Computed values

With r2SCAN+rVV10, we obtain for a freestanding (100)-oriented antipolar Pbca Hf0.5Zr0.5O2 thin film with a thickness of 6 cation layers (indexing cell 10.0 × 5.2 × 5.1 Å, Hf–Zr alternating-plane order, faces terminated with 1 × (2 N in place of 3 O) each per 27 Å² cell) (remark: not checked against measurements) a surface stress fxx (x along the 5.06 Å cell edge, tensile > 0) of -3.81 N/m, a surface stress component perpendicular to the 5.06 Å axis (positive in tension) of -1.52 N/m and a surface shear stress magnitude along the 5.06 Å cell vector of 0.85 N/m.